DFT results

crystal & symmetry & case & theory & result \\
\hline
AlNbC2 & P3m1 & - & r2SCAN meta-GGA & density of states within about 0.2 eV of the Fermi level 0.119 states/eV per atom \\
TiAl3-type Ga3Ta & - & - & DFT (PBEsol) & density of states within about 0.2 eV of the Fermi level 0.194 states/eV per atom; mean Fermi velocity 3.755 10⁵ m/s; resistivity times mean free path, ρλ (mean over directions) 38.21 10⁻¹⁶ Ω m²; resistivity times mean free path, ρλ (in the basal plane) 42.70 10⁻¹⁶ Ω m²; resistivity times mean free path, ρλ (along c) 31.57 10⁻¹⁶ Ω m² \\
epsilon-TaN & P-62m & - & DFT (PBEsol) & density of states within about 0.2 eV of the Fermi level 0.095 states/eV per atom; Drude plasma energy (mean over directions) 3.273 eV; Drude plasma energy (in the basal plane) 3.271 eV; Drude plasma energy (along c) 3.277 eV; resistivity times mean free path, ρλ (mean over directions) 34.30 10⁻¹⁶ Ω m²; resistivity times mean free path, ρλ (in the basal plane) 33.27 10⁻¹⁶ Ω m² \\
rock-salt ScSb & Fm-3m & under 6 GPa pressure & DFT-LDA & density of states within about 0.2 eV of the Fermi level 0.181 states/eV per atom; mean Fermi velocity 7.424 10⁵ m/s \\